{"formula": "monoclinic Ga2Se3", "case": "gallium-site copper (site 2 of 2), 1 in every 12 substituted", "xc": "r2SCAN meta-GGA", "substitution energy [eV]": 2.24}
{"formula": "monoclinic Sr2Bi2O2Se3", "sg": "#12", "case": "selenium-site sulfur (10-fold site), 1 in every 9 substituted", "xc": "PET-MAD-S 1.6 (machine-learned potential)", "substitution energy [eV]": -0.15}
{"formula": "rhombohedral La2AsBi", "sg": "#166", "case": "bismuth-site tin, 1 in every 7 substituted", "xc": "mBEEF", "remark": "doubtful: it includes the strain energy of another functional's geometry", "substitution energy [eV]": 1.29}
{"formula": "La6Sn2NO", "sg": "Fm-3m", "case": "As substituting for N, 1 in 4", "xc": "r2SCAN meta-GGA", "remark": "doubtful", "substitution energy [eV]": 2.31}
{"formula": "MgPd2Cu", "sg": "C2/m", "case": "Li substituting for Cu, 1 in 8", "xc": "r2SCAN meta-GGA", "substitution energy [eV]": -0.47}
{"formula": "rhombohedral Ba3La4O9 (barium lanthanum oxide)", "sg": "#146", "case": "oxygen-site bromine (site 3 of 3), 1 in every 18 substituted", "xc": "SevenNet-0 (machine-learned potential)", "substitution energy [eV]": 1.61}
{"formula": "Cr3GaN", "sg": "R-3m", "case": "Cd substituting for Ga, 1 in 7", "xc": "mBEEF", "remark": "doubtful: it includes the strain energy of another functional's geometry", "substitution energy [eV]": 1.50}
{"formula": "trigonal In4P3As", "sg": "#156", "case": "arsenic-site sulfur (site 1 of 2), 1 in every 6 substituted", "xc": "HSE06 hybrid DFT", "remark": "doubtful: it includes the strain energy of another functional's geometry", "substitution energy [eV]": 0.39}
{"formula": "InGa4As2Sb3", "sg": "I-4m2", "case": "Sn substituting for Sb (next to 4 Ga), 1 in 15", "xc": "DFT-LDA", "remark": "doubtful: it includes the strain energy of another functional's geometry", "substitution energy [eV]": 0.76}
{"formula": "monoclinic HPbSeBr", "sg": "#12", "case": "bromine-site sulfur, 1 in every 6 substituted", "xc": "DFT-LDA", "remark": "doubtful: it includes the strain energy of another functional's geometry", "substitution energy [eV]": 2.07}
{"formula": "tetragonal CdZn3O4 (cadmium zinc oxide)", "sg": "#121", "case": "cadmium-site antimony, 1 in every 4 substituted", "xc": "DFT (PBEsol)", "substitution energy [eV]": 1.19}
{"formula": "orthorhombic ZrPd3Ge2 (zirconium palladium germanide)", "sg": "#26", "case": "zirconium-site titanium, 1 in every 4 substituted", "xc": "SevenNet-0 (machine-learned potential)", "substitution energy [eV]": 0.50}
{"formula": "tetragonal Ga4GeSb2Te", "sg": "#121", "case": "gallium-site indium, 1 in every 16 substituted", "xc": "r2SCAN+SOC", "remark": "doubtful: it includes the strain energy of another functional's geometry", "substitution energy [eV]": 0.10}
{"formula": "orthorhombic BaAu2O2 (barium gold oxide)", "sg": "#70", "case": "barium-site strontium, 1 in every 6 substituted", "xc": "AM05", "remark": "doubtful: it includes the strain energy of another functional's geometry", "substitution energy [eV]": 0.20}
{"formula": "cubic Mn13Si3 (manganese silicide)", "sg": "#221", "case": "manganese-site iron (site 2 of 4), 1 in every 26 substituted", "xc": "PET-OMat-S (machine-learned potential)", "substitution energy [eV]": 0.18}
{"formula": "Cu2CdSnS2Se2", "sg": "Fmm2", "case": "Cl substituting for Se, 1 in 8", "xc": "BLYP", "remark": "doubtful: it includes the strain energy of another functional's geometry", "substitution energy [eV]": -0.01}